Calculated properties

Li5PS4Cl2 (No. 38)
functional: diffusion Monte Carlo on cohesion (with LDA's fixed nodes)
DMC cohesive energy: 3.59 eV/atom

fluorite CaF2
functional: diffusion Monte Carlo on cohesion (with LDA's fixed nodes)
DMC cohesive energy: 5.44 eV/atom
observed: cohesive energy 5.36 eV per atom (heats of formation)

B1 CaTe
functional: diffusion Monte Carlo on cohesion (with LDA's fixed nodes)
DMC cohesive energy: 4.04 eV/atom
observed: cohesive energy 662 kJ/mol (heats of formation)

Br2O5 (No. 14)
functional: diffusion Monte Carlo on cohesion (with LDA's fixed nodes)
DMC cohesive energy: 1.81 eV/atom

SbSeI (Pnma)
functional: diffusion Monte Carlo on cohesion (with LDA's fixed nodes)
DMC cohesive energy: 2.52 eV/atom

chalcopyrite BeSiAs2 (I-42d)
functional: diffusion Monte Carlo on cohesion (with LDA's fixed nodes)
DMC cohesive energy: 3.75 eV/atom

KSiON (Ima2)
functional: diffusion Monte Carlo on cohesion (with LDA's fixed nodes)
DMC cohesive energy: 5.16 eV/atom

ScSBr (No. 59)
functional: diffusion Monte Carlo on cohesion (with LDA's fixed nodes)
DMC cohesive energy: 4.82 eV/atom

AlAsF8 (No. 2)
functional: diffusion Monte Carlo on cohesion (with LDA's fixed nodes)
DMC cohesive energy: 4.25 eV/atom

SiSe2 (No. 122)
functional: diffusion Monte Carlo on cohesion (with LDA's fixed nodes)
DMC cohesive energy: 3.79 eV/atom
observed: SiSe2 (phase not stated): cohesive energy 3.61 eV per atom (heats of formation)

ScZr3O3N3 (R-3)
functional: diffusion Monte Carlo on cohesion (with LDA's fixed nodes)
DMC cohesive energy: 7.20 eV/atom

B2O2S (No. 8)
functional: diffusion Monte Carlo on cohesion (with LDA's fixed nodes)
DMC cohesive energy: 5.95 eV/atom

Ca3AsP (Pnma)
functional: diffusion Monte Carlo on cohesion (with LDA's fixed nodes)
DMC cohesive energy: 3.63 eV/atom

Al2CO (No. 166)
functional: diffusion Monte Carlo on cohesion (with LDA's fixed nodes)
DMC cohesive energy: 5.84 eV/atom

orthorhombic antiperovskite Ba3SiO
functional: diffusion Monte Carlo on cohesion (with LDA's fixed nodes)
DMC cohesive energy: 3.92 eV/atom

MgAs2O6 (P-31m)
functional: diffusion Monte Carlo on cohesion (with LDA's fixed nodes)
DMC cohesive energy: 4.58 eV/atom